compound & system & method & remark & log10 uptake rate ratio (H-terminated Ge/SiO2) at 400 °C & log10 uptake rate ratio (H-terminated Ge/SiO2) at 500 °C & log10 uptake rate ratio (H-terminated Ge/SiO2) at 600 °C \\
\hline
H-Ge(100) (2×1, singly terminated dimer atoms) relative to a-SiO2 at a surface OH coverage of 4.1 nm⁻² & initial uptake of methylsilane with no inhibitor, precursor pressure of 10 Pa & transition-state theory on HSE06-D3(BJ)//r²SCAN+rVV10 (no better than guessing on published processes) & r2SCAN+rVV10 missed its lab check on sticking probabilities; first steps on ideal surfaces, not a film's selectivity; one patch of a glass that a learned potential made; the slab has a lower form; this approach missed its lab check on selectivity & -2.3 & -1.9 & -1.5 \\